| formula | space group | case | theory | electron affinity [eV] |
|---|---|---|---|---|
| RbBrF₆ | #166 | (11-20) surface, slab thickness = 3.9 Å | TASK | 3.48 |
| Rb4KH5 | R-3m | (11-20) surface, 4.1 Å film | DFT (PBEsol) | 0.93 |
| Cu₂HgGeS₂Te₂ | #42 | (110) surface, slab thickness = 11.6 Å | r2SCAN meta-GGA | 4.49 |
| MgPb₂S₃ | #71 | (010) surface, slab thickness = 11.5 Å | HSE06 hybrid DFT | 2.97 |